Crystal	Symmetry	System	Theory	Result
TaNbW	Fmm2	dilute Y solute	GGA-PBEsol	solution energy of Y 2.04 eV; yttrium solution energy E_sol at saturation 2.04 eV; change in crystal volume on incorporating a single yttrium impurity 8.7 Å³
Fe5Co4Ge	C2/m	dilute Y solute	r2SCAN meta-GGA	solution energy of Y 1.88 eV; yttrium solution energy E_sol at saturation 4.01 eV; change in crystal volume on incorporating a single yttrium impurity 13.6 Å³
tetragonal Hf4TaN4	I4/m, No. 87	isolated Y impurity	r2SCAN meta-GGA	solution energy of Y -0.19 eV; yttrium solution energy E_sol at saturation 0.72 eV; change in crystal volume on incorporating a single yttrium impurity 4.5 Å³
orthorhombic Hf3BN2	Immm, No. 71	isolated Y impurity	r2SCAN meta-GGA	solution energy of Y 0.46 eV; yttrium solution energy E_sol at saturation 1.02 eV; change in crystal volume on incorporating a single yttrium impurity 5.6 Å³
cubic W3Mo	Fm-3m, No. 225	isolated Y impurity	r2SCAN meta-GGA	solution energy of Y 2.00 eV; yttrium solution energy E_sol at saturation 2.00 eV; change in crystal volume on incorporating a single yttrium impurity 6.7 Å³; solute–vacancy binding energy of yttrium 0.60 eV
monoclinic MgSi	P2_1/m, No. 11	isolated Y impurity	r2SCAN meta-GGA	solution energy of Y -1.78 eV; yttrium solution energy E_sol at saturation 0.16 eV; change in crystal volume on incorporating a single yttrium impurity 5.9 Å³
Zr6N5	C2/m	dilute Y solute	r2SCAN meta-GGA	solution energy of Y -0.07 eV; yttrium solution energy E_sol at saturation 0.25 eV; change in crystal volume on incorporating a single yttrium impurity 4.1 Å³
monoclinic MgZr5N6	C2/m, No. 12	isolated Y impurity	r2SCAN meta-GGA	solution energy of Y -2.79 eV; yttrium solution energy E_sol at saturation 0.17 eV; change in crystal volume on incorporating a single yttrium impurity 7.5 Å³
rhombohedral Zr3N	R-3c, No. 167	isolated Y impurity	r2SCAN meta-GGA	solution energy of Y 0.69 eV; yttrium solution energy E_sol at saturation 0.69 eV; change in crystal volume on incorporating a single yttrium impurity 5.3 Å³